Calculations on a loss peak (mostly the symmetric C-H stretch of CH3 bonded to Al and Ir) in the infrared difference spectrum (after less before, reacting groups only, field normal to the surface, 20 cm-1 line width) of the step Cl* + AlMe2* → AlMe2Cl (earlier: AlMe2Cl monomer dissociates at its bond to Cl) on clean Ir(111) surface (1.0 nm² surface cell) with r2SCAN+rVV10 (remark: such values missed their lab check in r2SCAN+rVV10; the product may have lower forms) yield a harmonic wavenumber of 2943 cm-1.

With r2SCAN+rVV10, we obtain for the band of the bend of OH bonded to Si (the lower in wavenumber of 2 such; one mode per cell) at the reacting site before the step O-Ru(EtCp)* + N2H4 → O-Ru(NHNH2)* + EtCpH (earlier: Ru(EtCp)(dmpd) binds at O-H and loses dmpd as Hdmpd; dmpd = 2,4-dimethylpentadienyl) on SiO2(101) (α-cristobalite, 4.9 single silanols/nm²) (1.6 nm² surface cell) (remark: such values missed their lab check in r2SCAN+rVV10) a harmonic wavenumber of 991 cm-1.

Calculations on the band of the wag of NH2 bonded to Al (the lower in wavenumber of 2 such; 2 modes per cell) at the reacting site before the step N-H* + N-Hf(NH2)3* → (N)2Hf(NH2)2* + NH3 (earlier: HfCl4 binds at N-H and loses Cl as HCl, then NH3 replaces the grafted group's Cl with NH2, releasing HCl (three times)) on AlN(10-10), with one NH2 on each top Al and one H on each top N (0.9 nm² cell) with rev-vdW-DF2 yield a harmonic wavenumber (intensity-weighted mean) of 625 cm-1.

With r2SCAN+rVV10, we obtain for a loss peak (mostly the antisymmetric deformation of CH3 bonded to Si) in the infrared difference spectrum (after less before, reacting groups only, field normal to the surface, 20 cm-1 line width) of the step O-SiMe3* + AlMe3 → O-AlMe2* + SiMe4 (earlier: SiMe3(NMe2) binds at O-H and loses NMe2 as HNMe2) on hydroxylated α-Al2O3(0001) (15.3 bridging OH/nm²) (1.4 nm² surface cell) (remark: such values missed their lab check in r2SCAN+rVV10; the product may have lower forms) a harmonic wavenumber of 1490 cm-1.

With r2SCAN+rVV10, we obtain for the band of the bend of SiH bonded to three Si (4 modes per cell) beside the reacting site before the step BH3(g) → BH2* + H* (at two bonded surface atoms (bare Si and bare Si)) on otherwise H-covered Si(110) (1.3 nm² cell) a harmonic wavenumber (intensity-weighted mean) of 625 cm-1 and a harmonic wavenumber with D in place of H of 466 cm-1.

Calculations on the La–H complex (La_Hf–H_i) in monoclinic hafnium dioxide (charge -2, C1 symmetry, local vibrational mode: the highest of 3) with PBEsol at r2SCAN's lattice yield a harmonic wavenumber (96-site cell, one k-point) of 1289 cm-1.

Calculations on the Si–Sr complex (Si_Zr–Sr_Zr) in m-zirconium oxide (charge -2, C1 symmetry, local vibrational mode: the 3rd highest of 3, mainly a stretch of O-Si) with r2SCAN (remark: its lab check passed, but had no case like this; the structure may be metastable in r2SCAN) yield a harmonic wavenumber of 864 cm-1, a harmonic wavenumber (³⁰Si in place of ²⁸Si at the defect's Si) of 859 cm-1 and a harmonic wavenumber (¹⁸O in place of ¹⁶O at an O 1.66 Å from the defect's Si) of 834 cm-1.

With r2SCAN+rVV10, we obtain for a gain peak (mostly the N-H stretch of weakly hydrogen-bonded NH bonded to two Si) in the infrared difference spectrum (after less before, reacting groups only, field normal to the surface, 20 cm-1 line width) of the step N-H* + Hf(NMe2)4 → N-Hf(NMe2)3* + HNMe2 on NH2/NH-terminated amorphous Si3N4 (4.3 NH2/nm², 4.3 NH/nm²) (1.2 nm² surface cell) (remark: such values missed their lab check in r2SCAN+rVV10; one small patch, and a learned potential made the glass; the product may have lower forms) a harmonic wavenumber of 3591 cm-1.

With PBEsol, we obtain for the band of the antisymmetric C-H stretch of CH3 bonded to N (the highest in wavenumber of 3 such; 2 modes per cell) at the reacting site after the step Hf(NMe2)4 → Hf(NMe2)3* + NMe2* on clean GaN(10-10) slab (1.0 nm² surface cell) (remark: the product may have lower forms) a harmonic wavenumber (intensity-weighted mean) of 3034 cm-1.

With r2SCAN+rVV10, we obtain for the band of the symmetric Si-Cl stretch of Cl bonded to Si (mixed with the skeletal bend at Si bonded to Cl, two O and Si; one mode per cell) at the reacting site after the step O-H* + O-Si(SiCl3)Cl2* → (O)2Si(SiCl3)Cl* + HCl (earlier: Si2Cl6 binds at O-H and loses Cl as HCl; SiCl3 = trichlorosilyl) on amorphous InGaZnO4 surface with 6.9 OH groups per nm² (1.2 nm² surface cell) (remark: such values missed their lab check in r2SCAN+rVV10; one small patch, and a learned potential made the glass; the product may have lower forms; less sure, as it couples to atoms that were held) a harmonic wavenumber of 426 cm-1 and a harmonic wavenumber with D in place of H of 434 cm-1.

Calculations on a vacancy of Ga next to interstitial H in zinc-blende GaAs (F-43m) (charge -2, C3v symmetry, local vibrational mode: the 2nd highest of 2, a bend or wag of H across its bond to As, 2-fold degenerate) with HSE06 at r2SCAN's lattice yield a harmonic wavenumber (64-site cell, one k-point) of 556 cm-1.

With PBEsol at r2SCAN's lattice, we obtain for the Na–O complex (Na_Ca–O_F) in calcium difluoride (CaF2) (Fm-3m, cubic) (charge +2, Cs symmetry, local vibrational mode: the highest of 2, mainly a stretch of F-O) (remark: the structure may be metastable in r2SCAN; the structure changed as it relaxed) a harmonic wavenumber (72-site cell, one k-point) of 868 cm-1.